DFT results

When NaTiNBr [R3m] is calculated with PET-OMat-S (machine-learned potential), the K$_0$ is 67 GPa. When WSSe [P3m1] (on the lattice of GeSSe) is calculated with rev-vdW-DF2, the K$_0$ is 25 GPa.